## lanthanum magnesium aluminum sulfide La3MgAlS7 (No. 173), vanadium replacing Mg, in the growth that favours it most
r2SCAN with HSE06 band edges results
remark: further charges may be stable
formation energy with Fermi level at valence band top (charge +3): -1.70 eV
formation energy with Fermi level at valence band top (charge +2): -1.70 eV
formation energy with Fermi level at valence band top (charge +1): -1.23 eV
formation energy with Fermi level at valence band top (charge 0): 0.11 eV
formation energy with Fermi level at valence band top (charge -1): 3.73 eV

## barium aluminum nitride Ba3Al2N4 (No. 52), (100) slab, terminated by 2 Ba, with 2 N and 2 N beneath
DFT-r2SCAN results
remark: The ionisation energy lies outside the usual range, so it may be wrong
surface energy: 0.9 J/m²

## CuBSeS (Cc), S on Se's site, in the growth that favours it most
r2SCAN with HSE06 band edges results
formation energy with Fermi level in mid gap: -0.04 eV

## C10H12MnN2O6 (100) (No. 15), terminated by half a layer of H, with H beneath
r2SCAN+rVV10 results
outer atoms move out from slab middle (H): -0.01 Å

## Ta5Al3C (P63/mcm), (10-11) surface, ending in half a plane of TaAl over TaAl and Ta2C
DFT-r2SCAN results
outer atoms move out from slab middle (Ta): -0.44 Å
outer atoms move out from slab middle (Al): 0.13 Å

## zirconium iridium boride ZrIr3B4 (No. 176), (0001) slab, terminated by half a layer of B, with ZrIr3B3 beneath
DFT-r2SCAN results
work function: 4.7 eV

## aluminum nitride AlN, missing Al atom adjacent to C replacing N
DFT-HSE06 results
remark: C_N–v_Al can rearrange into a lower defect; v_Al can rearrange into a lower defect
binding energy (positive if they attract) (Fermi level at mid-gap): 0.24 eV

## Cu2 Hg1 S1 Se3 Si1 (No. 8), N replacing Se, site 4b at 0.13 0.22 0.75, in the growth that favours it most
r2SCAN with HSE06 band edges results
formation energy with Fermi level at valence band top (charge 0): 3.48 eV
formation energy with Fermi level at valence band top (charge -1): 3.53 eV

## intermetallic Pt2ZnAl2 (0001) (No. 164), Al-terminated, with Pt beneath
DFT-r2SCAN results
work function: 4.6 eV

## YAG (Y3Al5O12) (Ia-3d), Al vacancy, site 24d at 0.38 0 0.25
r2SCAN with HSE06 band edges results
emission width at 300 K (electron capture at charge -2): 0.74 eV

## α-quartz-type GaAsO4 (No. 152), Er replacing Ga, in the growth that favours it most
r2SCAN with HSE06 band edges results
formation energy with Fermi level in mid gap: 1.74 eV

## Y3NiAl3Ge2 (P-62m), (0001) surface, ending in Al3Ge2 over Y3Ni
DFT-r2SCAN results
work function: 4.9 eV

## beta-VO(SO4) (Pnma), (011) surface, ending in half a plane of O over S, half a plane of O and 2 O, from the bulk band edges
DFT-HSE06 results
ionization potential: 10.0 eV

## CaCu5-type NdPt5 (10-10), Pt-terminated, with 2 Pt beneath and, on the other side, NdPt-terminated, with Pt beneath
DFT-r2SCAN results
mean surface energy: 1.73 J/m²
mean tensile surface stress averaged over directions: 0.4 N/m

## Ca2CuFeO3S (P4/nmm), (001) surface, ending in half a plane of Cu over S
DFT-r2SCAN results
surface energy: 0.9 J/m²

## LiEu2IrO6 (P21/c), (011) surface, ending in half a plane of Li over O
DFT-r2SCAN results
mean surface energy: 0.98 J/m²
mean tensile surface stress averaged over directions: 0.0 N/m